Simulation summary

formula & space group & system & theory & remark & result \\
\hline
CdLa$_{2}$S$_{4}$ & I-42d, #122 & - & r2SCAN+rVV10 & without LO-TO splitting & maximum zone-center phonon frequency (no LO-TO splitting) 312 1/cm \\
magnesium chloride & P-31m, #162 & gap: HSE06, wavelength: 589, thickness: 500 & r2SCAN with independent particles and HSE06's gap, where absorption reaches 1 per μm & - & absorption onset (α = 1 μm⁻¹) 6.13 eV \\
VCdAgO$_{4}$ & P1, #1 & - & at 0 K, r2SCAN & - & largest linear electro-optic coefficient at constant strain 5.05 pm/V; largest n³r at constant strain 49.8 pm/V; clamped n³r/ε in the optimal direction (ε parallel to the applied field) 2.87 pm/V \\
PdAsS & P213 & - & r2SCAN, from the optical spectrum & - & plasma frequency of the Drude term 2.93 eV \\